- atomic Cl adsorbed on Al/Ni-terminated NiAl(110): rev-vdW-DF2 d(Cl_ads–Al_surf), shortest 2.32 Å, d(Cl_ads–Ni_surf), shortest 2.52 Å
- second transition state in the aqueous cleavage of the Si-Si bond of Si(OH)3-SiH3 (a cluster model of silicon) by OH⁻, 3 further explicit waters, etchant at 1 mol/L, associative path; at this point: Si-Si breaks: B3LYP-D4/C-PCM Si-Si bond distance (bond to the leaving group) 2.979 Å, imaginary frequency magnitude 148 1/cm
- P63mc 4H-SiC with 6.25% P occupancy of the Si sublattice (3.0×10²¹ cm⁻³), charge-neutral periodic doping, quasicubic site bonded to 4 carbon atoms, cell fixed to the undoped r2SCAN lattice, dopant site symmetry 3m, no spin-orbit interaction: LAK on r2SCAN geometries (remark: not checked against measurements; another form is close in energy, and other methods may prefer it) free-electron-to-donor ratio n/ND 1
- gas-phase dissociation GeMeF3⁺ → GeF3⁺ + CH3: ωB97M-V//ωB97X-D3(BJ) (remark: not checked against measurements) energy of dissociation at 0 K 1.83 eV
- wurtzite GaN with a Sc cation site fraction of 25% and every dopant column along c fully occupied, mechanically free, Ga36Sc12N48 cell, homogeneous polarity inversion along the layered hexagonal pathway: PBEsol (remark: the same calculation in r2SCAN+rVV10 missed its lab check; real films switch at far lower fields) intrinsic coercive field from max. dE/dP along the path, forward switching 27.0 MV/cm, Ec,int from the path's maximum slope, backward direction 27.1 MV/cm
- reaction 1/2 [RuF5]2(g) + 5/6 B2H6(g) → Ru(s) + 5/3 BF3(g) + 5/2 H2(g): optB88-vdW//rev-vdW-DF2 (remark: this method missed its lab check, putting depositions too far uphill) reaction energy without zero-point or thermal corrections -8.50 eV, free energy of reaction, ΔGr, at 200 °C and a partial pressure of 1 bar for each gas -10.45 eV, free energy of reaction, ΔGr, at 300 °C and a partial pressure of 1 bar for each gas -10.80 eV, free energy of reaction, ΔGr, at 400 °C and a partial pressure of 1 bar for each gas -11.15 eV
- ferroelectric Pca2_1 Hf0.5Zr0.5O2(111) film sandwiched between Ti(0001) electrodes under short-circuit conditions, 6-cation-layer ordered-alloy film, hcp Ti coherently strained to it, single domain, atomically abrupt interfaces, cubic fluorite as the polarization reference: r2SCAN+rVV10 (remark: not checked against measurements; the electrode is strained by up to 7.9%; an electrode reconstructed) out-of-plane internal field E_int in the film (positive if parallel to the polarization) 0.9 MV/cm
- clean Si(100)-p(2×2) with buckled dimers, Si atom (in CH3Cl2Si; bonded to C and 2 Cl, and to Si of the surface) of reacted SiMeCl3 (split into CH3Cl2Si (on Si) and Cl (on Si)), coverage = 0.85/nm2: HSE06 ΔSCF on r2SCAN+rVV10 geometries (remark: not checked against measurements; other products may be lower) core-level Si 2p3/2 binding-energy shift (relative to Si bonded to C and 3 Cl in gaseous SiMeCl3) -2.53 eV
- amorphous In-Ga-Zn oxide (In:Ga:Zn = 10:1:1), In atom (bonded to 6 O; 2.89 Å from the defect) at interstitial H (charge -1; as a hydroxyl; nearest metals In at 2.4 Å, In at 2.5 Å, In at 2.6 Å, In at 2.9 Å and In at 3.1 Å): LAK on r2SCAN geometries (remark: such values missed their lab check, which had only other elements; a learned potential made the glass; it may ionize in a larger cell; metals trap two of the electrons, and in HSE06 such forms are almost never as stable as charge +1) QCC C_Q for In-115 191 MHz
- 0.5 ML O(3-fold hollow)/Mo(110)-(2×1), surface O atom (bonded to 3 Mo, and to Al of the adsorbate; 0.2 Å above the adsorbate-free surface's top heavy atom; one of 2 alike) beside reacted AlEt3 (split into C4H10Al (on O) and C2H5 (on Mo)), coverage = 0.89/nm2: PBEsol ΔSCF on r2SCAN+rVV10 geometries (remark: its lab check passed, but had no case like this; other products may be lower) O 1s XPS peak position on a Fermi-referenced binding-energy scale calibrated with one measured line 531.02 eV
- low-density amorphous InGaZnO4 (4.75 g/cm³), Ga atom (with a share of the trapped electrons; neighbours O at 1.77, 1.89, 1.90 and 1.92 Å; nearest metal Ga at 2.70 Å; 2.16 Å from the defect) at an O vacancy (charge 0; the missing O was bonded to 1 In, 2 Ga and 1 Zn; nearest metals Ga at 1.6 Å, In at 2.1 Å, Ga at 2.2 Å, Zn at 2.5 Å and Ga at 2.9 Å): HSE06 ΔSCF on r2SCAN geometries (remark: not checked against measurements; a learned potential made the glass) Ga 2p binding energy relative to the average for gallium in the defect-free film -0.41 eV
- TiO2:Sn (rutile, 1 Sn_Ti in 8 f.u.), (110) film clamped to the lattice of IrO2, space group P1, the ideal rutile cell's axes a ≤ b, single domain at 0 K and fixed strain: r2SCAN+rVV10 with PBEsol's Born charges and ε∞ (remark: this method missed its lab check; the cell is polar, so this may be a frozen ferroelectric's response; undoped rutile TiO2 comes out much too soft) average static dielectric constant 362, total (electronic + ionic) out-of-plane dielectric constant 117, static dielectric constant along a 459, static relative permittivity along the b axis 473, static dielectric constant along c 153
- pseudomorphic Au on Fe(100): r2SCAN+rVV10 (remark: this method missed its lab check on wetting) formation energy per atom of monolayer 1 relative to the unstrained bulk metal (negative = wetting) -0.59 eV, energy per atom to add ML 2, referenced to strain-free bulk metal -0.04 eV, energy per atom to add ML 3, referenced to strain-free bulk metal 0.06 eV, surface energy change Δγ at 1 ML, with the film metal referenced to its bulk -1.16 J m⁻², binding energy per atom of the first monolayer relative to free atoms (positive = bound) 4.41 eV, energy per film atom to move the first monolayer from on top of the substrate to just below its top layer 1.02 eV
- thermal atomic layer deposition of NiSi on the Ni/Si-terminated (111) surface of NiSi by sequential exposure to Ni(acac)2, SiCl4 and H2, doses: 10 Pa for 2 s then 100 Pa for 10 s then 100 Pa for 10 s, with 5 s purges, acac: acetylacetonate: a mean-field microkinetic model on optB88-vdW//rev-vdW-DF2 (worse than guessing on published processes) (remark: this model missed its lab check; growth from the precursor alone may be false; the model has no sink for the precursor's carbon, so any that stays limits growth; saturation is unsure, as dense layers rebuild the surface; no growth of NiSi, with solid C favoured; that may be false, as this functional puts deposition too far uphill) net Ni growth per cycle at 200 °C 0.00 atoms/nm², net Si growth per cycle at 200 °C 0.00 atoms/nm²
- gas-phase dissociative ionization e⁻ + InMe2(OH2) → InMe2⁺ + H2O + 2 e⁻: r2SCAN-D4//ωB97X-D3(BJ) (remark: not checked against measurements) thermochemical threshold at 0 K 6.22 eV
- alpha-quartz germanium dioxide, gallium dopant on a germanium site: r2SCAN Bader charge on Ga for defect charge state q = +3 1.96 e, Bader charge on Ga for defect charge state q = -1 1.99 e
- the aqueous cleavage of the Si-N bond of Si(NH2)3-NHSiH3 (a cluster model of silicon nitride) by NH2OH (by its O), 3 further explicit waters, etchant at 1 mol/L, associative path: r2SCAN-D4/SMD//B3LYP-D4 (remark: this method missed its lab check; ωB97M-V's Si-N barriers are far below those from measured etch rates) maximum Gibbs energy rise from the reactants or any minimum to a later transition state at 25 °C 57.5 kJ mol⁻¹, log10(k_Eyring/s⁻¹) per bond at 25 °C with 1 mol/L etchant 2.7
- a-HfO2 with an OH site density of 6.7 sites/nm², reaction O-H* + Hf(MeCp)2Me(OMe) → O-Hf(MeCp)2(OMe)* + CH4 (Hf(MeCp)2Me(OMe) = methoxo(methyl)bis(methylcyclopentadienyl)hafnium) at a full inhibitor layer of trimethoxy(propyl)silane (bound by Si(nPr)(OMe)3 + H* → SiC5H13O2* + CH4O; 2.5 per nm²), 1.19 nm² periodic slab, gas held at 10 Pa: transition-state theory on optB88-vdW//r2SCAN+rVV10 (remark: not checked against measurements; from a constrained structure, not a true saddle; one patch of a glass that a learned potential made; the final products' energy is unknown; with estimated vibrations) log10 of the site-normalised net rate (s⁻¹) at 150 °C, parallel reactions not considered -49.2, log10 of the site-normalised net rate (s⁻¹) at 250 °C, parallel reactions not considered -40.7, log10 of the site-normalised net rate (s⁻¹) at 350 °C, parallel reactions not considered -35.0
- Cl-transfer step from adsorbed Al(CH3)Cl2 to the Rh(211) surface, Al(CH3)Cl2* → Al(CH3)Cl* + Cl*: harmonic transition-state theory on optB88-vdW//rev-vdW-DF2 (remark: the same calculation in rev-vdW-DF2 missed its lab check on barriers) log10 k_fwd (s⁻¹) at 200 °C 11.8, log10 k_fwd (s⁻¹) at 300 °C 11.8, log10 k_fwd (s⁻¹) at 400 °C 11.9, log10 of the site-normalized backward rate constant in s⁻¹ at unit coverages, 300 °C 8.8, log10 of the reactive sticking coefficient at 300 °C 0.0
- the gas-phase dissociative electron attachment e⁻ + RuOBr3 → RuBr3 + O⁻: r2SCAN-D4//ωB97X-D3(BJ) (remark: not checked against measurements) thermochemical threshold at 0 K 3.09 eV
- dimerized (100) face of Si0.5Ge0.5, each dimer carrying OH on its silicon atom and H on its germanium atom, with the OH groups zigzagging from side to side along the row, C atom (in CO2; bonded to 2 O, and to Ge of the surface) of reacted CO2 (inserted into a surface Ge-Si bond), coverage = 0.82/nm2: r2SCAN on r2SCAN+rVV10 geometries (remark: one random arrangement of the alloy; other products may be lower; less sure, as electrons probably drifted into a level that the hole pulls down) final-state partial charge on C from Bader analysis, including the charge of the core hole 0.40 e, ΔN_Bader of the adsorbate (core-hole state minus ground state, overestimates charge transfer) 0.76
- one iridium atom on free-standing monolayer 1H-WS2 with one tungsten vacancy: rev-vdW-DF2 on r2SCAN+rVV10 geometries (remark: not checked against measurements; a lower path may be missing; leaving the opening costs more) barrier to cross the sheet from its landing position 0.27 eV
- vdW bilayer with a MoSe2 lower layer and a MoSSe upper layer (inner S, central Mo, outer Se) stacked AbA CaC, atomic planes listed from the bottom, A/B/C for anions, layers strained to share one in-plane unit cell: HSE06 on r2SCAN+rVV10 geometries (remark: not checked against measurements) absolute K-point VBM position (referenced to the vacuum above) -4.919 eV, fraction of the VBM state localized on layer 1 from the bottom 100 %, fraction of the VBM state localized on layer 2 from the bottom 0.00 %, E_CBM at K w.r.t. the vacuum above the top surface -3.807 eV, layer 1 contribution to the CBM (layers counted from the bottom) 0.00 %, layer 2 contribution to the CBM (layers counted from the bottom) 100 %
- Lu2Pd2Pb [P4/mbm], r²SCAN geometry: LAK + Boltzmann transport with a constant mean free path (remark: the same calculation in r2SCAN missed its lab check) ordinary Hall effect (OHE) coefficient in a weak a-axis magnetic field at 295 K (negative for electrons) 0.440 ×10⁻¹⁰ m³/C, ordinary weak-field Hall coefficient at 295 K with the field along the c axis (negative for electron-like carriers) -0.701 ×10⁻¹⁰ m³/C, direction-averaged ordinary low-field Hall coefficient RH at 295 K (negative for electrons) 0.059 ×10⁻¹⁰ m³/C
- V_N near the interface of coherently strained Al0.25Ga0.75N on GaN(0001), 0.9 Å inside GaN from its N-polar (000-1) interface with Al0.25Ga0.75N (interface 2), bonded to 1 Al and 3 Ga: r2SCAN (remark: one site in one model; a metastable level in HSE06; the same calculation in HSE06 missed its lab check) (+3/+2) charge transition level above the VBM of GaN 0.04 eV
- alpha-aluminum fluoride, chromium interstitial: HSE06 (remark: a lower state may be missing; less sure for a partly filled d or f shell; the host's gap may be too narrow; this method missed its lab check) (2+/+) double donor level above the valence band 5.72 eV, (2+/+) double donor level below the conduction band 4.82 eV
- Ga-substituted wurtzite Al0.75Sc0.25N (8.33% cation-site substitution), relaxed lattice parameters and positions (zero stress), one Al32Sc12Ga4N48 SQS, no configurational averaging: HSE06 (remark: the same calculation in r2SCAN+rVV10 missed its lab check) square of the thickness-mode electromechanical coupling factor kt 14.6 %
- P42/nmc-phase Hf0.5Zr0.5O2 whose cation sites are 12.5% Ga and whose O sites are 3.12% vacant, the vacancies compensating the dopant, in-plane lattice fixed to the polar phase's (001) plane at -2% biaxial strain, most stable orientation of this phase, one Hf14Zr14Ga4O62 special quasirandom structure: r2SCAN+rVV10 (remark: not checked against measurements; the tetragonal cell is distorted, and is tetragonal only on average) mean electronic dielectric constant 4.80
- gaseous Nb(SH)4, name: tetrakis(sulfanyl)niobium: ωB97M-V without VV10//ωB97X-D3(BJ) μ 1.23 D
- K–Ni pair (neutral atoms, isolated), unrestricted formalism, lowest electronic state obtained: scalar-relativistic r2SCAN number of excess majority-spin electrons at a distance of 1.1 Å 1, number of excess majority-spin electrons at a distance of 1.2 Å 1, number of excess majority-spin electrons at a distance of 1.3 Å 1, number of excess majority-spin electrons at a distance of 1.4 Å 1, number of excess majority-spin electrons at a distance of 1.5 Å 1, number of excess majority-spin electrons at a distance of 1.6 Å 1
- orthorhombic (Pca2_1) Hf0.5Zr0.5O2(001) ferroelectric capacitor with Ti-terminated TiN(111) electrodes at zero bias, 8 cation planes thick, ordered alloy, rock-salt TiN strained to fit the film, abrupt single-domain model, polarization counted from cubic fluorite, with 1/2 N added for each outermost cation at its top interface, polarized away from the top interface, at the interface that the polarization points away from: r2SCAN+rVV10 (remark: not checked against measurements; the film became distorted at an interface) area-normalised count of contacts from film zirconium to electrode titanium 11.4 per nm², d_min(Zr_film–Ti_electrode) 2.97 Å, average length of interfacial contacts between Zr atoms of the film and Ti atoms of the electrode 3.35 Å, area-normalised count of contacts from film hafnium to electrode titanium 11.4 per nm², d_min(Hf_film–Ti_electrode) 2.99 Å, average length of interfacial contacts between Hf atoms of the film and Ti atoms of the electrode 3.38 Å
- the reaction CHCHCHCHCHC* → CHCCHCHCHC* + H* on Ru/Si-terminated CsCl-type RuSi(110): harmonic transition-state theory on optB88-vdW//rev-vdW-DF2 (remark: the same calculation in rev-vdW-DF2 missed its lab check on barriers; the barrier may be too low, as DFT didn't follow the whole path) log10 k_fwd (s⁻¹) at 200 °C 4.4, log10 k_fwd (s⁻¹) at 300 °C 6.0, log10 k_fwd (s⁻¹) at 400 °C 7.2, log10 of the site-normalized backward rate constant in s⁻¹ at unit coverages, 300 °C 5.1